PBEsol run on Mo6MnSe8 in R-3, #148 finished: net magnetic moment μ = 0.29 Bohr magnetons per atom